DFT results

| crystal | space group | system | functional | remark | result |
|---|---|---|---|---|---|
| α-quartz silicon dioxide | - | C_O-Liᵢ associate, charge 0, spin 1/2, about C1 symmetry, nucleus: O with 2 Si at 1.61 to 1.62 Å, 2.81 Å from the atom with the most spin | HSE | - | ¹⁷O Fermi contact term -9.82 MHz; anisotropic ¹⁷O hyperfine coupling constant b (A∥ = a + 2b) -3.82 MHz; ¹⁷O CQ -5.21 MHz; asymmetry parameter η 0.18; Voronoi atomic spin population ρ 0.023 electrons; s-projected spin magnetization within the atom's PAW sphere 0.001 electrons |
| cation-codoped polar orthorhombic HfO₂ containing Al (12.5% of cation sites) and Mo (6.25% of cation sites) | - | at zero stress, one Hf₂₆Al₄Mo₂O₆₄ SQS realization, spatially uniform switching, roles of polar and spacer layers exchanged | r²SCAN+rVV10 | this method missed its lab check; real films switch at far lower fields | Ec,int from the path's maximum slope, forward direction 6.8 MV/cm; backward intrinsic coercive field (maximum-slope estimate from the switching path) 10.5 MV/cm |
| Ga vacancy near the Al₂O₃/As-terminated In₀.₅Ga₀.₅As(001) interface | - | depth 8.4 Å in In₀.₅Ga₀.₅As from interface 2, the lower (001) In₀.₅Ga₀.₅As face, As-terminated, in contact with Al₂O₃, bonded to 4 As | HSE | one site in one model; this method missed its lab check | a_iso (75As, atom with the most spin, q = -1) 136.0 MHz |
| amorphous InGaZnO4 with 6.9 OH per nm² | - | F atom (in ClF; bonded to Cl; accepting an H bond from O) of reacted ClF3 (split into ClF2O (with O from the slab, on In) and F (on In)), coverage 0.86 per nm² | HSE06 ΔSCF on r²SCAN+rVV10 geometries | not checked against measurements; one small patch, and a learned potential made the glass; the surface is metastable, as it has a lower form; other products may be lower; less sure, as electrons probably drifted into a level that the hole pulls down | EB(F 1s) minus mean EB of the 3 F bonded to Cl in gaseous ClF₃ -3.78 eV |
| rutile stannic oxide | - | S_O center, charge +1, spin 1/2, about C2v symmetry, nucleus: Sn with 5 O at 1.91 to 2.08 Å and 1 S at 2.36 Å, 2.36 Å from the atom with the most spin | DD-PBE0 on HSE06 geometries | this charge is never the stable one; the isotropic part lacks core polarization | Fermi contact term of the ¹¹⁹Sn hyperfine interaction 109 MHz; anisotropic ¹¹⁹Sn hyperfine coupling constant b (A∥ = a + 2b) 3.93 MHz |
| gaseous Co(OAc)3 | - | name: tris(acetato)cobalt | ωB97M-V//ωB97X-D3(BJ) | spin-contaminated | negative-ion energy change on relaxing from the neutral's geometry -2.03 eV |
| beta-silicon nitride | - | Rhᵢ center, charge +2, spin 1/2, about Ci symmetry, nucleus: Si with 4 N at 1.70 to 1.78 Å, 2.81 Å from the atom with the most spin, mean of 2 alike | r²SCAN on HSE06 geometries | - | Voronoi atomic spin population ρ 0.000 electrons |
| free-standing β-Ga₂O₃ (010) slab (C2/m phase) with 10 cation layers | - | clean surfaces, biaxial strain ε = -2%, indices of the 12.2 × 3.0 × 5.8 Å bulk cell | r²SCAN+rVV10 | this method missed its lab check | Δd_2,3/d_bulk (cation layers counted from the surface, average of both surfaces) -2.8 %; Δd_3,4/d_bulk (cation layers counted from the surface, average of both surfaces) 1.8 %; Δd_4,5/d_bulk (cation layers counted from the surface, average of both surfaces) -1.0 %; Δd_5,6/d_bulk (cation layers counted from the surface, average of both surfaces) 0.8 % |
| hydroxylated m-HfO₂(1̄11) with terminal and bridging OH coverages of 2.3 and 2.3 nm⁻² | - | Cl atom (bonded to P, and to Hf of the surface; one of 2 alike) of intact adsorbed PCl3, surface coverage 0.76 nm⁻² | r²SCAN+rVV10 | at best metastable, as a reacted form is lower | interatomic distance between bonded Cl and P atoms 2.10 Å; bond length between adsorbate Cl and surface Hf 2.94 Å; height h above the top non-H atom of the adsorbate-free slab 1.0 Å |
| bixbyite In2O3 | Ia-3 | Ca on In's site, C2-symmetric In site, charge +1, no free-carrier scattering, 1e20 defects/cm³ | r²SCAN + T-matrix and Boltzmann transport | this method missed its lab check on dopants that give free carriers; the defect's scattering is probably a little low | phonon thermal conductivity kph at 300 K for a Casimir length of 20 nm 3.34 W/m·K; phonon thermal conductivity kph at 300 K for a Casimir length of 100 nm 5.29 W/m·K; phonon thermal conductivity kph at 300 K for a Casimir length of 1000 nm 8.68 W/m·K |
| splitting of the silicon model compound SiF₃-Si(OH)₃ at the Si-Si bond by HF in water | - | 3 extra explicit H2O, [etchant] = 1 M, associative pathway | ωB97M-V/SMD//B3LYP-D4 | this method missed its lab check | E_elec(RC) rel. to isolated reactants -40.1 kJ mol⁻¹; electronic energy of the first transition state relative to the separated reactants (Si-F forms, Si-O forms and H transfer) -13.4 kJ/mol; electronic energy of intermediate 1 (adduct) referenced to the infinitely separated reactants -42.9 kJ mol⁻¹; ΔE(TS2) relative to separated reactants, Si-Si bond cleavage with H transfer 8.7 kJ mol⁻¹; electronic energy change from the isolated reactants to the second intermediate (bond cleaved, center bearing a new group) -8.5 kJ mol⁻¹; electronic energy of the third transition state (hydrogen transfer) with respect to the separated reactants 2.2 kJ mol⁻¹ |
| O at an interstitial site in amorphous In-Ga-Zn oxide (In:Ga:Zn = 2:1:1 at. ratio) | - | average over sites | r²SCAN | a learned potential made the glass; not checked against measurements; it may sooner change its charge at most sites; a lower hop is often missed | lowest single-hop barrier (charge -2, the spare oxide ion moves on) 0.92 eV; lowest single-hop barrier (charge 0, the O-O bond passes to another pair of O) 1.06 eV |
| formation of cyclo[CCHCH₂CHCHCHCHCH]* and H* from cyclo[CH₂CHCHCHCHCHCHCH]* on the Rh(100) facet | - | - | rev-vdW-DF2 | not checked against measurements | reaction energy relative to isolated adsorbed species, without coadsorbate interactions 0.23 eV |
| formation of Mo(NH₃)(PF₃)₂* and P* from Mo(NH₃)P(PF₃)₂* on the Mo/N-terminated β-Mo₂N(001) slab | - | - | RPBE//rev-vdW-DF2 | only an estimate, as no saddle converged | forward barrier Ea,fwd, referenced to the adsorbed reactant 0.56 eV |
| isolated Al adatom at an In-alloyed A-type step edge on Al(111) (In in alternate edge sites) | - | - | transition-state theory on PBEsol with r²SCAN+rVV10's prefactor | the same calculation in r2SCAN+rVV10 missed its lab check on barriers; the adatom is metastable, as it's lower once it enters or rearranges the surface; the added element's arrangement is assumed | k_edge per path for hopping along the step foot (T = 25 °C) 4.3e+07 s⁻¹; k_edge per path for hopping along the step foot (T = 100 °C) 4.4e+08 s⁻¹; k_edge per path for hopping along the step foot (T = 250 °C) 6.4e+09 s⁻¹; k_edge per path for hopping along the step foot (T = 400 °C) 2.8e+10 s⁻¹ |
| Hf₀.₅Zr₀.₅O₂ + 6.25 at.% Ge + 6.25 at.% Ce (cation basis), orthorhombic Pbca, antipolar | - | stress-free, Hf₁₄Zr₁₄Ge₂Ce₂O₆₄ SQS supercell, one configuration | DFT-LDA | not checked against measurements | shortest pseudocubic lattice parameter 4.986 Å; bpc (apc ≤ bpc ≤ cpc) 5.028 Å; pseudocubic long-axis length 5.186 Å |